Computed values

Compound & Symmetry & System & Theory & Remark & Result \\
\hline
inward diffusion of C at the stepped Rh(211) surface & - & 1.4 C atoms/nm², from its most stable site up to 2.15 Å deep to that 2.15 to 4.3 Å deep & RPBE on rescaled rev-vdW-DF2 geometries & the same calculation in rev-vdW-DF2 missed its lab check & energy barrier for the entire pathway, neglecting zero-point vibrational energy 1.88 eV \\
the aqueous oxidation of the Ga-As bond of Ga(OH)2(H2O)-AsH2 (a cluster model of GaAs) by HO2⁻ & - & 3 further explicit waters, etchant at 1 mol/L, multistep oxidation & r2SCAN-D4/SMD//B3LYP-D4 & this method missed its lab check; the change with temperature is unreliable; the metal has fewer neighbors than in many solids, so may react far more easily than its film; the metal may hold too few waters; ωB97M-V's barriers on metals are below measured ones & log₁₀(k$_{TST}$/s⁻¹) per bond (80 °C, [etchant] = 1 M) 4.6 \\
OH adsorbed on bare zinc-blende ZnS(110) & - & coverage 0.82 per nm², intact & rev-vdW-DF2//r2SCAN+rVV10 & the same calculation in r2SCAN+rVV10 missed its lab check; the gap nearly closes, so it's sensitive to the cell and method & electronic adsorption energy ΔE$_{ads}$, exothermic negative -1.53 eV \\
a-GaZnO (Ga:Zn = 1:1) & - & O atom (bonded to 1 Ga and 3 Zn at 1.85 to 2.12 Å), quenched, defect-free, sample ID 7 & HSE06 on r2SCAN geometries & such values missed their lab check; a learned potential made the glass & ¹⁷O quadrupolar coupling constant C_Q 3.10 MHz \\
α-cristobalite SiO$_{2}$(101) surface with 4.9 single silanol groups per nm² & - & band of the O-H stretch of weakly hydrogen-bonded OH bonded to Si (the lower in wavenumber of 2 such; one mode per cell) at the reacting site before the step O-H* + HfCp(NMe2)3 → O-Hf(NMe2)3* + CpH, lateral cell size 1.6 nm² & GGA-PBEsol & - & average interatomic distance in the bonds that stretch 0.984 Å \\
the gas-phase oxidative addition Ir(Me-amd)(CO) + H2O → IrH(Me-amd)(OH)(CO) & - & Me-amd: N,N'-dimethylacetamidinate & ωB97M-V//ωB97X-D3(BJ) & this method missed its lab check on transition metals' reaction enthalpies & enthalpy of reaction at 298 K -118.5 kJ mol⁻¹; ΔG of reaction at 100 °C and 1 bar -58.0 kJ mol⁻¹; ΔG of reaction at 200 °C and 1 bar -42.0 kJ mol⁻¹; ΔG of reaction at 300 °C and 1 bar -26.1 kJ mol⁻¹; ΔG of reaction at 400 °C and 1 bar -10.6 kJ mol⁻¹ \\
interstitial oxygen near the interface between amorphous Al$_{2}$O$_{3}$ and bixbyite In$_{2}$O$_{3}$(001) & - & 2.7 Å into the amorphous Al2O3 from interface 2, bonded to 1 Al + 1 In + 1 O at charge +2, bonded to 3 Al at charge -2 & HSE & one site in one model; a metastable level; not converged with the cell's size; its depth differs with its charge; this method missed its lab check & position of the +2/+1 defect level above the bixbyite In$_{2}$O$_{3}$ valence band maximum 1.58 eV; transition level below conduction band of bixbyite In2O3 (+2/+1) 1.02 eV; (+2/+1) charge transition level above the a-Al$_{2}$O$_{3}$ VBM 1.23 eV; E$_{CBM}$(a-Al$_{2}$O$_{3}$) − ε(+2/+1) 4.21 eV \\
wurtzite GaN & P63mc & W on Ga's site, charge +1, spin 1, about C3v symmetry, nucleus: Ga with 4 N at 1.93 to 1.99 Å, 3.16 Å from the atom with the most spin, mean of 3 alike & HSE & - & ⁶⁹Ga quadrupole coupling constant 16.4 MHz; electric field gradient asymmetry parameter 0.56; N↑ − N↓ in the atom's Voronoi cell 0.014 electrons; atomic s spin population ρ$_{s}$ (PAW sphere) 0.007 electrons; N$_{p}$↑ − N$_{p}$↓ in the atom's PAW sphere 0.007 electrons; N$_{d}$↑ − N$_{d}$↓ in the atom's PAW sphere 0.002 electrons \\
a-InGaZnO (In:Ga:Zn = 3:2:1) & - & In atom (bonded to 6 O; 2.92 Å from the defect) at interstitial H (charge -1; as H on metal; nearest metals Ga at 1.7 Å, Zn at 1.7 Å, Ga at 2.4 Å, In at 2.9 Å and In at 2.9 Å) & r²SCAN & such values missed their lab check, which had only other elements; a learned potential made the glass; usually not the lowest form at this charge & QCC C_Q for In-115 190 MHz; quadrupolar asymmetry parameter η$_{Q}$ 0.80 \\
second transition state in the aqueous cleavage of the Si-N bond of Si(OSiH3)(NH2)2-NHSiH3 (a cluster model of silicon oxynitride) by H3PO4 with H3O⁺ & - & 3 further explicit waters, etchant at 1 mol/L, its parts already together, associative path; at this point: Si-O forms & ωB97M-V/SMD//B3LYP-D4 & - & Wiberg bond order between the central Si and the leaving N 0.72; IAO charge on the central Si atom 1.78 e; intrinsic atomic orbital (IAO) charge of the departing nitrogen -1.19 e; Wiberg bond order of the Si–O bond being formed 0.11 \\
thermal TiI₄/Si₂Cl₆/H₂ ALD of TiSi₂ on C54-TiSi₂(131) with Si/Ti termination (a < b < c setting) & - & doses: 10 Pa for 2 s then 100 Pa for 10 s then 100 Pa for 10 s, with 5 s purges & a mean-field microkinetic model on r2SCAN+rVV10//rev-vdW-DF2 (worse than guessing on published processes) & this model missed its lab check; no growth of TiSi2; that may be false, as this functional puts deposition too far uphill; not yet steady & net growth per cycle of silicon at a deposition temperature of 300 °C -0.012 atoms/nm²; net growth per cycle of titanium at a deposition temperature of 300 °C -0.0059 atoms/nm² \\
ferroelectric orthorhombic hafnium oxide & - & complex formed by a Si dopant on a Hf site and a Sc dopant on a Hf site, ground-state configuration in each charge state & DD-r2SCAN & not checked against measurements & lowest eigenvalue of the elastic dipole tensor in charge state -1, with the Fermi level at the VBM (positive for lattice expansion) -16.7 eV; intermediate principal component of the defect elastic dipole in charge state -1, Fermi energy at the valence-band maximum, positive for a defect that expands the host 1.5 eV; maximum eigenvalue of the elastic dipole tensor P$_{ij}$ for q = -1 and E$_{F}$ = E$_{VBM}$ (positive = expansive) 7.2 eV \\
single Si atom on freestanding 1L h-BN with one V_B defect & - & at the saddle point for passage through the sheet & HSE06-D3(BJ) on r2SCAN+rVV10 geometries & - & total spin magnetic moment 1 Bohr magnetons; calculated E$_{gap}$(Γ) for a sheet supercell of 71 atoms 0.57 eV \\
a-InGaO (In:Ga = 1:2) & - & O atom (bonded to 2 In and 1 Ga; 2.93 Å from the defect) at an O vacancy with two H 3.5 and 4.1 Å away (charge 0; as two H on metals; the missing O was bonded to 1 In and 2 Ga; the metals nearest to the vacant site are Ga at 2.0 Å, In at 2.0 Å, Ga at 2.3 Å, In at 3.0 Å and In at 3.5 Å) & LAK on r2SCAN geometries & such values missed their lab check; a learned potential made the glass & ¹⁷O quadrupolar coupling constant C_Q 5.96 MHz \\
hydroxylated (0001) slab of wurtzite ZnO (bridging OH: 5.6 nm⁻²) & - & surface O atom (bonded to 2 H and Zn; donating 3 H bonds to O; 0.5 Å above the adsorbate-free surface's top heavy atom) beside reacted H2O2 (split into HO2 (on Zn) and H (on O)), at a coverage of 0.92/nm² & r2SCAN ΔSCF on r2SCAN+rVV10 geometries & the slab has an unscreened polarization field; the slab's own field lowers the top's lines by roughly 0.2 eV against the substrate's; other products may be lower & binding energy E$_{b}$ of the oxygen 1s level with respect to the vacuum level of the surface without adsorbates (calibrated to one measured line) 535.97 eV; binding energy offset of the oxygen 1s photoemission peak from the substrate's own peak 2.69 eV; initial-state component of the O 1s binding energy shift with respect to the substrate line 0.89 eV \\
the reaction Si3H8* + Cl* → SiH3SiH2SiH2* + HCl* on Ni/Si-terminated NiSi(111) precovered with 6.9 Cl per nm² & - & 1.16 nm² cell & optB88-vdW//rev-vdW-DF2 & not checked against measurements; an adsorbed state may be short-lived; the layer rearranges into a higher form than its reference, and a lower one may exist & reaction energy relative to isolated adsorbed species, without coadsorbate interactions 0.32 eV \\
ordered Hf$_{0.5}$Zr$_{0.5}$O$_{2}$ & Pc, No. 7 & complex formed by an Al dopant on a Zr site and an Al dopant on a Hf site, polar orthorhombic phase, Hf and Zr in alternate (001) planes, charge -1, spin 1/2, about C1 symmetry, nucleus: Zr with 7 O at 2.01 to 2.40 Å, 2.4 Å from the atom with the most spin & HSE & this charge is never the stable one; the isotropic part lacks core polarization & axial hyperfine parameter b of ⁹¹Zr (defined by A∥ = a + 2b) -0.27 MHz \\
the reaction Hf(CH3O)(MeCp)2(CH3)(g) + SiHCl3(g) → HfSi(s) + 2 cyclo[C(CH2)CHCHCHCH](g) + CO(g) + H2(g) + CH4(g) + 3 HCl(g) & - & - & rev-vdW-DF2 & this method missed its lab check, putting depositions too far uphill & reaction energy from total electronic energies 7.74 eV; reaction free energy ΔG(T = 200 °C, p$_{i}$ = 1 bar for each gas) 3.13 eV; reaction free energy ΔG(T = 300 °C, p$_{i}$ = 1 bar for each gas) 2.31 eV; reaction free energy ΔG(T = 400 °C, p$_{i}$ = 1 bar for each gas) 1.48 eV \\
gas-phase dissociation LaCp2H → LaCp2 + H & - & - & PBE0-D3(BJ)//ωB97X-D3(BJ) & not checked against measurements & bond dissociation energy at 0 K 2.76 eV \\
oxygen vacancy (V_O) in amorphous indium hafnium oxide with In:Hf = 5:1 & - & averaged over sites & HSE06 (relaxed in HSE06) + transition-state theory with r2SCAN prefactors & a learned potential made the glass; not checked against measurements; leaves out hops that are too fast for the theory, which lowers the mean & log10 vacancy hopping rate [s⁻¹], lowest-E$_{a}$ jump, charge +2, 100 °C 4.7; log10 vacancy hopping rate [s⁻¹], lowest-E$_{a}$ jump, charge +2, 250 °C 7.0; log10 vacancy hopping rate [s⁻¹], lowest-E$_{a}$ jump, charge +2, 400 °C 8.1 \\
amorphous InGaZnO4 & - & reaction In-O + NH3 → In-NH2 + H-O of one molecule with one In-O bond, at one 2.13 Å bond picked as typical, with the attacked In bonded to 5 O, and the leaving O to 1 Ga, 2 Zn and 1 In at angles of 110°, 114° and 116° to the bond, with the molecule beside it, before it reacts & r2SCAN+rVV10 & a learned potential made the glass; other bonds change too & d(In–O) between the attacked and leaving atoms 2.15 Å; distance between the attacked In and the N of the molecule 3.83 Å; internuclear distance r from the transferred H to the N of the attacking molecule 1.03 Å; internuclear distance r from the migrating H to the leaving-group O 4.76 Å \\
reaction MoH2Cp2* → MoH2(Cp)* + (Cp)* on Si-terminated tetragonal MoSi2(112) precovered with 19.4 Mo per nm² & - & simulation cell of 1.65 nm² in the surface plane & rev-vdW-DF2 & this method missed its lab check on clean surfaces' barriers; the surface itself rearranges; DFT didn't follow the whole path & transition-state energy referenced to the vapor-phase reactant -3.99 eV \\
a-InGaZnO (In:Ga:Zn = 5:1:3) & - & O atom (neighbours Zn at 2.00 Å (which has 4 O), In at 2.11 Å (5 O), Zn at 2.15 Å (4 O), In at 2.22 Å (5 O); 3.76 Å from the defect) at an O vacancy holding one H (charge -1; as H on metal; the missing O was bonded to 2 In and 2 Zn; nearest metals In at 1.6 Å, In at 2.0 Å, Zn at 2.1 Å, Zn at 3.2 Å and Zn at 3.5 Å) & LAK on r2SCAN geometries & such values missed their lab check; a learned potential made the glass; metals trap two of the electrons, and in HSE06 such forms are almost never as stable as charge +1 & ¹⁷O quadrupolar coupling constant C_Q 2.51 MHz; quadrupolar asymmetry parameter η$_{Q}$ 0.87 \\
a shorted capacitor of tetragonal (P4mm) BaTiO3 (001) between Pt(001) electrodes & - & 17 cation planes thick, ending in TiO2, fcc Pt strained to fit the film, abrupt single-domain model, with Al in place of all the outermost cations at its top interface, polarized toward the top interface, reached by spontaneous reversal from the opposite polarity, planes counted from the interface that the polarization points away from & r2SCAN+rVV10 & not checked against measurements & mean cation Bader charge q$_{Bader}$ in cation plane 7 2.30 e; mean cation Bader charge q$_{Bader}$ in cation plane 8 1.56 e; mean cation Bader charge q$_{Bader}$ in cation plane 9 2.30 e; mean cation Bader charge q$_{Bader}$ in cation plane 10 1.56 e; mean cation Bader charge q$_{Bader}$ in cation plane 11 2.30 e; mean cation Bader charge q$_{Bader}$ in cation plane 12 1.56 e \\